First-principles data

formula	symmetry	method	remark	density of states within about 0.2 eV of the Fermi level [states/eV per atom]
CHfSiW	R3m	rSCAN	doubtful: the average over energy may be far from the value at the Fermi level itself, and can even change the other way	0.254